PBEsol predicts that Si: silicon with 1 C, 2 O and 1 H added, and 1 Si removed, structure 2ef17a has an energy relative to the initial configuration of 1.15 eV.